Formula  Space group  Method  Formation energy per atom [eV atom⁻¹]
AuPt2  P-3m1  r²SCAN  0.04